Ni1 Si4 Ti1(11-20) surface (R-3m), 5.5 Å slab
functional: PBEsol
workfunction: 4.69 eV

Mn1 Sb1(10-10) surface (P63/mmc), 3.4 Å slab
functional: PBEsol
workfunction: 4.60 eV